DFT results

formula & space group & case & method & remark & result \\
\hline
orthorhombic Na$_3$SrCa$_2$AsSb$_2$ & Amm2, orthorhombic & - & PBEsol & - & effective mass of electrons 0.16 mₑ \\
orthorhombic MnRhPtAu & Pmmm, orthorhombic & - & PET-OMat-S (machine-learned potential) & - & formation energy per atom -0.16 eV per atom \\
Rb2NbF4 & I4/mmm & - & PET-MAD-S 1.6 (machine-learned potential) & without LO-TO splitting & highest optical phonon frequency at Γ 519 1/cm \\
Ta2WMo & P4/mmm & - & PBEsol+SOC & doubtful: it includes the strain energy of another functional's geometry & formation energy per atom -0.15 eV per atom \\
trigonal ordered K$_{0.5}$Li$_{2.5}$Bi & P3m1, trigonal & - & HSE06 & - & average volume per atom 26.1 Å³ per atom \\
KAlSbH & R3m & -2% biaxial strain in the (0001) plane & r2SCAN & - & a-axis length 4.272 Å; lattice parameter c 19.22 Å; density 3.096 g/cm3; average nearest-neighbor distance 2.172 Å; shortest bond length from K to its first coordination sphere 2.727 Å; longest K–neighbour distance in the first coordination sphere 2.727 Å \\
monoclinic ordered In$_{0.5}$Ga$_{0.5}$As$_{0.25}$P$_{0.5}$Sb$_{0.25}$ & P2, monoclinic & biaxially strained by +2% in the (100) plane, cell otherwise fixed & MACE-MPA-0 (machine-learned potential) & - & softest optical mode frequency at q = 0 (negative if unstable) 58.55 1/cm \\
triclinic I$_8$BrCl$_3$ & P1, triclinic & - & r2SCAN+D3(BJ) & doubtful & effective mass of electrons 1.73 mₑ \\
monoclinic Sr$_2$Au$_2$Zn$_3$Si$_3$ & C2, monoclinic & - & HSE06 & - & formation energy per atom -0.32 eV per atom \\
monoclinic Na$_2$LiCe$_3$S$_6$ & C2/m, monoclinic & - & PET-OMat-S (machine-learned potential) & - & formation energy per atom -1.75 eV per atom \\
rhombohedral Ge$_2$S$_3$ & R-3, rhombohedral & under uniaxial strain of +1% in the [0001] direction & r2SCAN+rVV10 & without LO-TO splitting & highest optical phonon frequency at Γ 315 1/cm \\
trigonal ordered ZnS$_{0.25}$Se$_{0.75}$ & P3m1, trigonal & pressure: 1.5 GPa & r2SCAN & without LO-TO splitting & highest optical phonon frequency at Γ 324 1/cm \\